Te–La pair (neutral atoms, isolated), most stable electronic state found within the spin-unrestricted approach
functional: scalar-relativistic Hartree-Fock
remark: unlike r2SCAN's
N↑ − N↓ at 0.8 Å separation: 7
N↑ − N↓ at 1.2 Å separation: 3

an isolated pair of neutral Mn and Cs atoms, lowest electronic state found, spin-unrestricted
functional: scalar-relativistic r2SCAN
remark: spin-contaminated, so the true ground state's may differ
N↑ − N↓ at 1.5 Å separation: 0.00
N↑ − N↓ at 1.6 Å separation: 0.00
N↑ − N↓ at 1.8 Å separation: 2
N↑ − N↓ at 2.2 Å separation: 4
N↑ − N↓ at 2.4 Å separation: 4
N↑ − N↓ at 2.6 Å separation: 4